According to DFT-HSE06, V_Si near the interface of SiO2 on the polar faces of 4H-SiC, model 3 (5.8 Å into 4H-SiC from interface 1 (Si face, (0001), 4H-SiC/SiO2), site bonded to 4 C) (remark: one site in one model; the defect moves or rebonds away from this site; this method missed its lab check) has an isotropic C-13 HFC of the atom with the most spin, q = +1 of 122.4 MHz.

At the DFT-HSE06 level, a silicon vacancy close to the interface between an Al2O3 overlayer and 4H-SiC(0001) (3.3 Å into 4H-SiC from interface 1 (Si face, (0001), 4H-SiC/Al2O3), site bonded to 4 C) (remark: one site in one model; the defect moves or rebonds away from this site; this method missed its lab check) shows an isotropic C-13 HFC of the atom with the most spin, q = 0 of 61.6 MHz.